Simulation summary

BiAlZn2O6 (space group R3, no. 146), -1% equibiaxial strain in (11-20); PBEsol (remark: without LO-TO splitting); highest optical phonon frequency at Γ: 616 cm-1
TaW2Si6 (space group Fmmm, no. 69); PBEsol; ΘD (elastic): 581.3 K
HgLi2SiSe2Te2 (space group Fmm2, no. 42), +1.2% shear deformation between [010] and [100]; r²SCAN; strain energy per atom: 0.108 meV/atom; σ_shear: 0.109 GPa
In4Ga2P3As3 (space group P3m1); PET-OMat-S (machine-learned potential); isotropic shear modulus μ (Hill approximation): 30.77 GPa; Young's modulus (Voigt–Reuss–Hill average): 78.05 GPa; C11: 100.7 GPa; C12: 35.95 GPa; C13: 28.96 GPa; C33: 116.3 GPa
GaSmSe2 (space group Pm, no. 6); MACE-MPA-0 (machine-learned potential) (remark: without LO-TO splitting); highest optical phonon frequency at Γ: 204 cm-1
Y3O4I (space group P4/mmm, no. 123); optB88-vdW; calculated minimum direct band gap: 1.897 eV
PtSr2O4 (space group Cmmm, no. 65); LDA (remark: doubtful); mean clamped-ion dielectric constant: 4.369; static refractive index n(0) averaged over directions: 2.090
ordered Sc0.25Ga0.5Al0.25N (space group Pmm2, no. 25), uniaxially strained by +2% along [100]; HSE12s; calculated minimum direct band gap: 4.143 eV
GaRb3F6 (space group P-1, no. 2); PBEsol; CBM effective mass: 0.49 mₑ
CuZn4 (space group I4/mmm, no. 139); PBEsol; atomic volume: 13.3 A^3/atom
L12 Ni3Cr, uniaxially strained by -2% along [001]; SevenNet-l3i5 (machine-learned potential); lowest Γ-point phonon frequency excluding acoustic modes (imaginary reported as negative): 156.7 cm-1
Co3RhPd (space group Cmmm, no. 65); PBEsol; atomic volume: 12.0 A^3/atom
Ni5Ag (space group Cmmm, no. 65); EAM (force field); highest Γ-point phonon frequency of the simulation cell: 285.5 cm-1
BeCdZnS3 (space group Cm); HSE06; highest Γ-point phonon frequency of the simulation cell: 606.0 cm-1
Si2CGe (space group P-4m2); vdW-DF-cx; density of electronic states g(E) within roughly 0.2 eV on either side of the Fermi level: 0.164 states/eV per atom; mean Fermi velocity ⟨vF⟩: 4.551 10⁵ m/s
TiSi4C5 (space group I-4m2, no. 119); PET-MAD-S 1.6+D3(BJ) (machine-learned potential) (remark: without LO-TO splitting); highest optical phonon frequency at Γ: 898 cm-1